Computed values

Compound	Space group	Functional	Computed smallest direct gap [eV]
BaSrMg4O6	C2/m	evGW0@PBEsol	4.569
K2PbCl4	C2/m	PBE0	5.233